Q: What does r2SCAN+rVV10 give for CdMgS$_{2}$(01-18) surface in R3m?
A: The surface energy is 0.67 J/m².

Experimentally, Sb2Te3 (R-3m) has a thermal conductivity of 1 W/(m K) (along c, bulk, approximate).
Task: estimate the r2SCAN+rVV10 result for Sb$_{2}$Te$_{3}$ (antimony(III) telluride) in C2/m (temperature: 300).
Answer: c-axis κ$_{lat}$ at 300 K from first-principles Boltzmann transport (r²SCAN) 1.09 W/(m K)

Task: estimate the strained cells' levels (r2SCAN, without spin-orbit coupling) result for CuTeCl$_{5}$ in P4/n (temperature: 300, bands: hse06, carriers: electrons, doping: 19).
Answer: deformation potential constant E$_{1}$ for electrons 1.8 eV

Q: What does r2SCAN meta-GGA give for MgLiNa$_{2}$B$_{6}$C$_{6}$ in Cm?
A: The density is 2.30 g cm⁻³, the energy above the lowest-energy combination of other phases is 48 meV per atom, the energy of cohesion is 5.70 eV per atom and the electronic DOS g(E$_{F}$) is 0.22 per eV per atom.

Q: What does r2SCAN meta-GGA give for Ni$_{3}$CuO$_{7}$(001) surface in P-1?
A: The ionization potential is 6.60 eV.

Task: estimate the r2SCAN meta-GGA result for Pb8Bi in I4/mmm.
Answer: magnetization M 0.00 μ_B/atom

Q: What does r2SCAN meta-GGA give for RhAlSr$_{2}$O$_{6}$ in Fm-3m?
A: The lowest intraband plasma frequency over all polarization directions is 2.10 eV, the max. eigenvalue of the ω$_{p}$ tensor is 2.10 eV, the unscreened plasma frequency along a is 2.10 eV, the unscreened plasma frequency along b is 2.10 eV, the Drude plasma frequency for E ∥ c is 2.10 eV and the rms group velocity of electrons at the Fermi energy is 2.64 10⁵ m/s.

Q: What does r2SCAN meta-GGA give for the (211) surface of AgZn3 in Pm-3m?
A: The surface energy is 0.79 J/m².

Task: estimate the r2SCAN meta-GGA result for Co$_{5}$Mn$_{4}$Ti$_{3}$Ge$_{4}$ in R3m.
Answer: density 8.14 g cm⁻³, energy above the lowest-energy combination of other phases 125 meV per atom, energy of cohesion 4.45 eV per atom and electronic DOS g(E$_{F}$) 0.29 per eV per atom

Q: What does r2SCAN+rVV10 give for Y2MgZrS6 in P21/c?
A: The volume is 21.0 A^3/atom.

Task: estimate the r2SCAN+U result for VHfO$_{4}$ in C2/m.
Answer: volume 13.0 A^3/atom

Q: What does Boltzmann equation in r2SCAN+D4 give for V$_{2}$Ga$_{2}$PtTe$_{7}$ in P3m1 (temperature: 300)?
A: The mean fractional phonon linewidth ⟨Γ/ω⟩ at T = 300 K from vdW-corrected r²SCAN is 0.6 % and the ratio of coherence conductivity κ$_{c}$ to total lattice thermal conductivity κ$_{L}$ at 300 K (BTE with the r2SCAN functional) is 0.59 %.